Calculated properties

orthorhombic barium magnesium oxide (BaMg₂O₃) (space group Immm, no. 71) by derived from HSE06, and from the study of self-trapping (r2SCAN, with the carrier's self-interaction removed), with any spin-orbit correction => calculated conduction band minimum relative to the small hole polaron level, with any spin-orbit correction to E_g 3.23 eV
cubic CuBC₄N₄ (space group P4̄3m, no. 215) by derived from HSE06, and from the study of self-trapping (r2SCAN, with the carrier's self-interaction removed), with any spin-orbit correction => calculated conduction band minimum relative to the small hole polaron level, with any spin-orbit correction to E_g 4.03 eV
triclinic LaSeS₅ (space group P1, no. 1) by derived from HSE06, and from the study of self-trapping (r2SCAN+rVV10, with the carrier's self-interaction removed), with any spin-orbit correction => calculated conduction band minimum relative to the small hole polaron level, with any spin-orbit correction to E_g 1.28 eV
La3ScO6 (space group R-3) by derived from HSE06, and from the study of self-trapping (r2SCAN, with the carrier's self-interaction removed), with any spin-orbit correction => calculated conduction band minimum relative to the small hole polaron level, with any spin-orbit correction to E_g 4.06 eV
Rb2CuTaS4 (space group Fddd) by derived from HSE06, and from the study of self-trapping (r2SCAN, with the carrier's self-interaction removed), with any spin-orbit correction => calculated conduction band minimum relative to the small hole polaron level, with any spin-orbit correction to E_g 2.80 eV
Na3PO4 (space group Pmn21) by derived from HSE06, and from the study of self-trapping (r2SCAN, with the carrier's self-interaction removed), with any spin-orbit correction => calculated conduction band minimum relative to the small hole polaron level, with any spin-orbit correction to E_g 3.43 eV
ZrSnO4 (space group Cmmm) by derived from HSE06, and from the study of self-trapping (r2SCAN, with the carrier's self-interaction removed), with any spin-orbit correction => calculated conduction band minimum relative to the small hole polaron level, with any spin-orbit correction to E_g 2.45 eV
otavite (CdCO3) (space group R-3c) by derived from HSE06, and from the study of self-trapping (r2SCAN+rVV10, with the carrier's self-interaction removed), with any spin-orbit correction => calculated conduction band minimum relative to the small hole polaron level, with any spin-orbit correction to E_g 3.59 eV